According to r2SCAN+rVV10 with HSE06 band edges, a Ge substitutional on As (GeAs) in monoclinic As₂Se₃ in C2/m, no. 12 (site 4i at 0.3 0 0.86, in the growth that favours it most) has a midgap formation energy of 0.53 eV.
At the r2SCAN with HSE06 band edges level, the C vacancy (VC) in tetragonal B₂CS in I4̄2d, no. 122 (in the growth that favours it most) (remark: further charges may be stable) shows a midgap formation energy of 5.05 eV.
At the r2SCAN with HSE06 band edges level, a native O interstitial (Oᵢ) in xenotime-type ScAsO₄ (in the growth that favours it most) (remark: further charges may be stable) shows a midgap formation energy of 3.32 eV.
At the r2SCAN with HSE06 band edges level, a Sr substitutional on Ag (SrAg) in trigonal AgScSe₂ in P3̄m1, no. 164 (in the growth that favours it most) shows a midgap formation energy of 1.15 eV.